Within HSE06-D3//r²SCAN+rVV10, WF6 adsorbate on NH2-modified α-cristobalite SiO2(101) (NH2: 4.9 nm⁻²) (coverage 0.61 per nm², intact) (remark: not checked against measurements; the surface is metastable, as it has a lower form) is found to have an adsorption energy (negative if bound) of -0.90 eV.

Within ωB97M-V/SMD//B3LYP-D4, transition state 2 along the aqueous HCl pathway cleaving Hf-O in Hf(OSiH3)2(OH)-OSiH3, a cluster representing a silicate of Hf (3 further explicit waters, etchant at 1 mol/L, its parts already together, a path on which the metal first binds the new group; at this point: 2 H transfers) is found to have a Hf-O Wiberg bond order (bond to the leaving group) of 0.43, an intrinsic atomic orbital charge on the central Hf of 1.61 e and an intrinsic atomic orbital charge on the leaving O of -0.92 e.

one adsorbed Nb atom on an Au(111) substrate was studied in transition-state theory on r²SCAN+rVV10 (remark: this method missed its lab check on barriers; the adatom is metastable, as it's lower once it enters or rearranges the surface; the prefactor is assumed, and may be tenfold off), where its rate per path of exchange with a surface atom (25 °C) equals 1.8e+08 s⁻¹, its rate per path of exchange with a surface atom (100 °C) equals 1.3e+09 s⁻¹, its rate per path of exchange with a surface atom (250 °C) equals 1.3e+10 s⁻¹ and its rate per path of exchange with a surface atom (400 °C) equals 4.4e+10 s⁻¹.

Within DD-r²SCAN, the Ge_Si–Mg_Si complex in 4H-carborundum (No. 186) (on the hexagonal site of Si and the quasi-cubic site of Si, net spin 2 μB at charge 0 and 1 μB at charge -1) (remark: the pair isn't bound at some charges; such values missed their lab check) is found to have a relaxation energy (charge 0, from the geometry of charge -1) of 0.31 eV, a Huang Rhys factor (charge 0, from the geometry of charge -1) of 4.4, an effective phonon energy (charge 0, along the 0/-1 configuration coordinate) of 61 meV, a relaxation energy (charge -1, from the geometry of charge 0) of 0.36 eV, a Huang Rhys factor (charge -1, from the geometry of charge 0) of 4.7 and an effective phonon energy (charge -1, along the 0/-1 configuration coordinate) of 67 meV.

Within HISS, O vacancy near the amorphous La2O3/amorphous HfO2 interface (5.4 Å into the amorphous HfO2 from interface 1, total charge +1, reaction: H in the O vacancy → the vacancy + H on a nearby anion) (remark: one path at one site in one model; not checked against measurements) is found to have a reaction energy (final less initial state) of 2.76 eV.

Within rev-vdW-DF2, the reaction Si2Cl6* → 2 SiCl3* on Si-terminated tetragonal MoSi2(112) precovered with 2.4 (CH3)3CN per nm² (1.65 nm² cell) (remark: this method missed its lab check on clean surfaces' barriers; only an estimate, as no saddle converged) is found to have an activation barrier from the adsorbed reactant of 1.50 eV and an energy of the transition state relative to the gas-phase reactant of 0.99 eV.

Within r²SCAN with half a core hole, an O atom (of a hydroxyl; neighbours Ga at 1.84 Å (which has 4 O), Zn at 2.03 Å (4 O); H at 0.987 Å; 0.99 Å from the defect) at interstitial H (charge +1; as a hydroxyl; nearest metals Zn at 2.3 Å, Zn at 2.4 Å, Zn at 2.4 Å, Ga at 2.6 Å and Zn at 3.1 Å) in amorphous Ga-Zn oxide (Ga:Zn = 1:5) (1 eV broadening, energy scale calibrated to ZnO's measured peak) (remark: such values missed their lab check; a learned potential made the glass; includes a lasting rearrangement of the glass) is found to have an onset of the O K-edge absorption (where the cross-section reaches 0.25 Mb) of 533.98 eV, a centroid of the O K-edge absorption (over 528 to 548 eV) of 540.50 eV and a peak energy of the O K-edge absorption (the only peak) of 540.0 eV.

An O atom (bonded to 3 In; 1.81 Å from the defect) at interstitial H (charge +1; as a hydroxyl; nearest metals Zn at 2.4 Å, In at 2.6 Å, In at 2.8 Å, In at 2.9 Å and In at 3.0 Å) in amorphous In-Zn oxide (In:Zn = 2:1) was studied in DFT (r2SCAN) (remark: such values missed their lab check; a learned potential made the glass; the structure isn't a minimum in HSE06), where its quadrupole coupling C_Q of ¹⁷O equals 4.87 MHz and its field-gradient asymmetry η equals 0.31.

MoO2Br2* dissociation to MoOBr2* + O* on B/Mo(321) with 16.2 B atoms/nm² (1.11 nm² cell) was studied in harmonic transition-state theory on optB88-vdW//rev-vdW-DF2 (remark: the same calculation in rev-vdW-DF2 missed its lab check on clean surfaces' barriers; the barrier may be too high, as the path starts above the reactants' lowest state; the surface itself rearranges; the layer rearranges into a higher form than its reference, and a lower one may exist; the search may have missed a lower arrangement of the layer; a lower path, on which other bonds change too, may exist; may be too fast, as any rise to the separated fragments isn't counted; further bonds break past the saddle), where its log10 of the reaction probability per collision from the gas (300 °C) equals 0.0.

Within RPBE//rev-vdW-DF2, conversion of surface-bound cyclo[C(CH2O)CHCHCHCH] to cyclo[C(CHO)CHCHCHCH] by O adatoms, with OH* as co-product, on Pt(111) (remark: not checked against measurements) is found to have a reaction energy (each species adsorbed separately) of -0.44 eV.

Ta_In in ordered In0.25Al0.75P (No. 215) (an ordered alloy) was studied in DD-RSH-CAM, where its emission width at 300 K (hole capture at charge 0) equals 0.24 eV.

An O atom (bonded to 3 Ga; 2.85 Å from the defect) at an O vacancy holding one H (charge +1; as H on metal; the missing O was bonded to 1 In and 2 Ga; nearest metals Ga at 1.7 Å, In at 2.2 Å, Ga at 2.4 Å, In at 3.2 Å and Ga at 3.6 Å) in amorphous In-Ga-O with In:Ga = 1:2 was studied in HSE06 on r²SCAN geometries (remark: such values missed their lab check; a learned potential made the glass), where its quadrupole coupling C_Q of ¹⁷O equals 4.61 MHz.